| Formula | Space group | Method | Energy of formation [eV/atom] | expt. |
|---|---|---|---|---|
| CaO12Sn3Ti4 | P-1, No. 2 | DFT-PBEsol | -2.57 | - |
| Ag2Au4Ga3In3O12 | C2/m, No. 12 | DFT-HSE06 | -1.09 | - |
| C2Nb2Zr | Immm, No. 71 | DFT-r2SCAN | -0.74 | - |
| Zr5TlB8Bi | P3m1 | r²SCAN+rVV10 | -0.87 | - |
| Co5Ga4Bi2 | C2/m | DFT-r2SCAN | -0.04 | - |
| TlGaO2(OH)F·H2O | Cmc2_1, No. 36 | HSE06+D3 | -1.25 | - |
| As10K6Ni3Ta3Zn4 | P-4m2, No. 115 | r²SCAN+rVV10 | -0.52 | - |
| Ca3Sn2Te4 | R-3m, No. 166 | DFT-r2SCAN | -1.28 | - |
| FeNi3Si4 | R3, No. 146 | DFT-r2SCAN | -0.40 | - |
| HfHg | P4/nmm | DFT-r2SCAN | -0.08 | - |
| Ba13Hg2Te13 | I4/mmm, No. 139 | r²SCAN+rVV10 | -1.94 | - |
| LiHgZn3InS6 | P1 | DFT-r2SCAN | -0.90 | - |
| LaRu2Si2 | I4/mmm, No. 139 | DFT-r2SCAN | -0.94 | - |
| FeOF | Pmc21 | r²SCAN+U | -2.05 | - |
| AgCdIn2O12V3 | C2/c, No. 15 | DFT-r2SCAN | -2.09 | - |
| NiOsTa6 | Pm-3, No. 200 | DFT-r2SCAN | -0.22 | - |
| BCuIr2 | P6_3/mmc, No. 194 | DFT-r2SCAN | -0.12 | - |
| C20CsHf25Sb10 | C2/m, No. 12 | r²SCAN+rVV10 | -0.96 | - |
| MgO3Rb4 | P-1, No. 2 | r²SCAN+rVV10 | -1.56 | - |
| InPrS4Sr | Pnma, No. 62 | r²SCAN+rVV10 | -1.83 | - |
| Ba2GaGeN | P2_1/m, No. 11 | r²SCAN+rVV10 | -0.79 | - |
| F2InLiO | Pnma, No. 62 | r²SCAN+rVV10 | -2.61 | - |
| Li2CO3·H2O | P2_1/c, No. 14 | HSE06+D3 | -1.69 | - |
| Ca12H4Si3O16 | P-4 | DFT-r2SCAN | -2.79 | - |
| AgAlF4H3N | P2_1, No. 4 | r²SCAN+rVV10 | -1.99 | - |
| C4Hf2Sc3Ti | P3m1, No. 156 | DFT-r2SCAN | -0.79 | - |
| Ir2Ru2V | C2/c, No. 15 | DFT-r2SCAN | -0.30 | - |
| BeGaB3O7 | C2/m | DFT-HSE06 | -2.44 | - |
| LiNaO | P4/nmm, No. 129 | DFT-r2SCAN | -1.66 | - |
| CoSe2 | Pbcn | DFT-r2SCAN | -0.28 | CoSe2 (Pa-3): formation enthalpy = -105.5 kJ/mol, or -0.3645 eV/atom (298.15 K, selected mean of calorimetric and electrochemical cell values) |
| AgAuRh2Ti3 | Cmmm, No. 65 | DFT-r2SCAN | -0.55 | - |
| Ba9Bi2Te6 | Cmcm, No. 63 | r²SCAN+rVV10 | -1.79 | - |